Simulation summary

When a neutral Ge vacancy (site 10 of 10) in Ge10Si5C [P1] (32-atom cell) is calculated with r²SCAN+SOC (remark: doubtful: the average over energy may be far from the value at the Fermi level itself, and can even change the other way), the density of electronic states g(E) within roughly 0.4 eV on either side of the Fermi level is 0.088 states/eV per atom.
We ran HSE06 on the point defect Rh_Au in β-AuTi3 [Pm-3n] (on 1 of 8 sublattice sites) and found that its density of electronic states g(E) within roughly 0.4 eV on either side of the Fermi level is 0.701 states/eV per atom.
When In3Mg12Pt [P4/mmm] is calculated with HSE06, the density of electronic states g(E) within roughly 0.4 eV on either side of the Fermi level is 0.367 states/eV per atom.
When the point defect Ge_i^{×} in BaGe4Pd6 [P-6m2] (33-atom simulation cell) is calculated with HSE06, the density of electronic states g(E) within roughly 0.4 eV on either side of the Fermi level is 0.329 states/eV per atom.
When Nb3Se [Pm-3n] is calculated with rSCAN, the density of electronic states g(E) within roughly 0.4 eV on either side of the Fermi level is 0.520 states/eV per atom.
When the point defect Va_Sc^{×} (next to 2 As and 4 Te) in AsSc4Te4 [C2/m] (27-atom simulation cell) is calculated with PBEsol, the density of electronic states g(E) within roughly 0.4 eV on either side of the Fermi level is 0.192 states/eV per atom.
When N2PW3 [P-62c] is calculated with rSCAN, the density of electronic states g(E) within roughly 0.4 eV on either side of the Fermi level is 0.480 states/eV per atom.
We ran r²SCAN on the point defect Si_Al in fluorite-type Al2Au (on 1 of 16 sublattice sites) and found that its density of electronic states g(E) within roughly 0.4 eV on either side of the Fermi level is 0.266 states/eV per atom.
When the point defect In_Pd in GaHf4Pd [P4/mcc] (on 1 of 4 sublattice sites) is calculated with PBEsol, the density of electronic states g(E) within roughly 0.4 eV on either side of the Fermi level is 1.038 states/eV per atom.
When the point defect S_Ti^{×} (next to 6 S) in Pt3S5Se5Ti2 [P3m1] (45-atom simulation cell) is calculated with r²SCAN+D3(BJ), the density of electronic states g(E) within roughly 0.4 eV on either side of the Fermi level is 0.212 states/eV per atom.
We ran PBEsol on Au2BaMg2 [I4/mmm] and found that its density of electronic states g(E) within roughly 0.4 eV on either side of the Fermi level is 0.510 states/eV per atom.
We ran r²SCAN+D4+SOC on B1 LuSe and found that its density of electronic states g(E) within roughly 0.4 eV on either side of the Fermi level is 0.424 states/eV per atom.
We ran SOGGA on AuCu2Pt9 [P4/mmm] and found that its density of electronic states g(E) within roughly 0.4 eV on either side of the Fermi level is 0.937 states/eV per atom.
We ran PBEsol on C8Hf2NbTa5 [R3m] and found that its density of electronic states g(E) within roughly 0.4 eV on either side of the Fermi level is 0.284 states/eV per atom.
When O6Pd2Ru [P-31m] is calculated with optB88-vdW, the density of electronic states g(E) within roughly 0.4 eV on either side of the Fermi level is 0.498 states/eV per atom, the spin polarization P close to the Fermi level is -59.53 % and the largest atomic spin magnetic moment is 1.252 μ_B.
When the point defect Ta_Co^{×} in CoFeTaTi [F-43m] (32-atom simulation cell) is calculated with r²SCAN+rVV10, the density of electronic states g(E) within roughly 0.4 eV on either side of the Fermi level is 0.625 states/eV per atom, the spin polarization P close to the Fermi level is 49.77 % and the largest atomic spin magnetic moment is 1.491 μ_B.
When a neutral Ru interstitial in SrRuP [P4/nmm] (24-atom cell) is calculated with optB88-vdW, the density of electronic states g(E) within roughly 0.4 eV on either side of the Fermi level is 0.548 states/eV per atom.
When the point defect Va_Ta^{×} (site 3 of 3) in C6Ta5Zr [P2/m] (24-atom simulation cell) is calculated with PBEsol, the density of electronic states g(E) within roughly 0.4 eV on either side of the Fermi level is 0.265 states/eV per atom.
We ran HSE06 on Pt6Te7I [Pm] (middle pair) and found that its density of electronic states g(E) within roughly 0.4 eV on either side of the Fermi level is 0.324 states/eV per atom.
When the point defect K_Na in Bi2Na [Fd-3m] (dopant: K, 25%) is calculated with r²SCAN+D3(BJ) (remark: doubtful), the density of electronic states g(E) within roughly 0.4 eV on either side of the Fermi level is 0.359 states/eV per atom.
When the point defect Va_Hf^{×} (4-fold site) in HfS3SnTe [Cm] (24-atom simulation cell) is calculated with r²SCAN+D3(BJ) (remark: doubtful: the average over energy may be far from the value at the Fermi level itself, and can even change the other way), the density of electronic states g(E) within roughly 0.4 eV on either side of the Fermi level is 0.054 states/eV per atom.
We ran r²SCAN on CoFe7 [Pmmm] and found that its density of electronic states g(E) within roughly 0.4 eV on either side of the Fermi level is 0.600 states/eV per atom, its spin polarization P close to the Fermi level is -39.57 % and its largest atomic spin magnetic moment is 2.742 μ_B.
When the point defect Ga_Ir^{×} (9-fold site) in GaIr4Y4 [C2/m] (27-atom simulation cell) is calculated with r²SCAN, the density of electronic states g(E) within roughly 0.4 eV on either side of the Fermi level is 0.597 states/eV per atom.
When Co3GaMn2 [P-3m1] is calculated with HSEsol, the density of electronic states g(E) within roughly 0.4 eV on either side of the Fermi level is 0.377 states/eV per atom, the spin polarization P close to the Fermi level is -24.03 % and the largest atomic spin magnetic moment is 3.540 μ_B.
We ran r²SCAN+SOC on the point defect H_i^{×} in La6PdPt2Ru [R3] (30-atom simulation cell) and found that its density of electronic states g(E) within roughly 0.4 eV on either side of the Fermi level is 0.769 states/eV per atom.
We ran HSE06 on Sr3ScIn12 [P4/mmm] and found that its density of electronic states g(E) within roughly 0.4 eV on either side of the Fermi level is 0.422 states/eV per atom.
We ran GFN1-xTB (tight binding) on the point defect Va_Si^{×} (site 8 of 11) in CGe4Si11 [Pm] (32-atom simulation cell) and found that its density of electronic states g(E) within roughly 0.4 eV on either side of the Fermi level is 0.302 states/eV per atom.
When NbRuPt2 [P4/mmm] is calculated with HSE06, the density of electronic states g(E) within roughly 0.4 eV on either side of the Fermi level is 0.462 states/eV per atom.
We ran LDA on GaPu2Zn3 [R-3m] and found that its density of electronic states g(E) within roughly 0.4 eV on either side of the Fermi level is 1.679 states/eV per atom, its spin polarization P close to the Fermi level is 70.27 % and its largest atomic spin magnetic moment is 4.919 μ_B.
We ran HSE06 on the point defect Va_Pt^{×} in GaPtV [I4mm] (27-atom simulation cell) and found that its density of electronic states g(E) within roughly 0.4 eV on either side of the Fermi level is 0.427 states/eV per atom.
We ran HSE06 on a neutral Y vacancy in Y2NiAl8 [P4/mmm] (33-atom cell) and found that its density of electronic states g(E) within roughly 0.4 eV on either side of the Fermi level is 0.255 states/eV per atom.
We ran r²SCAN+SOC on the point defect Zr_Ta in Al2Mo4TaW [R-3m] (on 1 of 4 sublattice sites) and found that its density of electronic states g(E) within roughly 0.4 eV on either side of the Fermi level is 0.903 states/eV per atom.